Calculated properties

r²SCAN+SOC predicts that the (110) surface of CaRhN in P4/mmm (7.5 Å film) has a density of states within about 0.2 eV of the Fermi level of 0.398 states/eV per atom.
DFT-LDA gives a (11-20)-oriented surface of Sc2SiSe in R-3m, no. 166 (5.7 Å film) a density of states within about 0.2 eV of the Fermi level of 0.938 states/eV per atom.
SOGGA gives a (010)-oriented surface of Y3RhPd2InSn2 in Amm2, no. 38 (6.6 Å film) (remark: doubtful) a density of states within about 0.2 eV of the Fermi level of 0.579 states/eV per atom.
HSE06 hybrid DFT predicts that a slab model of the (110) surface of IrCoCuAl (about 8 Å thick, with Ga for the outermost Al) has a density of states within about 0.2 eV of the Fermi level of 0.360 states/eV per atom, a spin polarisation near the Fermi level of -1.83 % and a largest spin moment on one atom of 2.061 μB.
TM gives the (10-11) surface of V2S3 in R-3c (9.3 Å film) a density of states within about 0.2 eV of the Fermi level of 0.756 states/eV per atom.
DFT (PBEsol) predicts that CoPdNi4 in P3m1 has a density of states within about 0.2 eV of the Fermi level of 1.395 states/eV per atom, a spin polarisation near the Fermi level of -74.46 %, a shear modulus (Hill average) of 101.1 GPa, a Young's modulus (Hill average) of 263.5 GPa, an elastic constant C11 of 391.6 GPa and an elastic constant C12 of 155.6 GPa.
DFT (PBEsol) gives a (100)-oriented surface of Ti4Mo in I4/m, no. 87 (3.6 Å film) a density of states within about 0.2 eV of the Fermi level of 2.102 states/eV per atom.
EV93 gives a (11-20)-oriented surface of Co2PtTe6 in P-31m, no. 162 (13.4 Å film) a density of states within about 0.2 eV of the Fermi level of 0.691 states/eV per atom.
HISS gives the (110) surface of SrZrPd2 in P4/mmm (4.8 Å film) (remark: doubtful) a density of states within about 0.2 eV of the Fermi level of 0.501 states/eV per atom.
HSE06 hybrid DFT gives a (110)-oriented surface of W5RuPt4 in P4/mmm, no. 123 (7.7 Å film) a density of states within about 0.2 eV of the Fermi level of 0.549 states/eV per atom.
r2SCAN meta-GGA gives a (010)-oriented surface of SrLa7 in Immm, no. 71 (11.4 Å film) a density of states within about 0.2 eV of the Fermi level of 1.403 states/eV per atom.
r2SCAN meta-GGA gives RhNi3 in Pmmn a density of states within about 0.2 eV of the Fermi level of 1.207 states/eV per atom, a spin polarisation near the Fermi level of -73.86 % and a largest spin moment on one atom of 0.980 μB.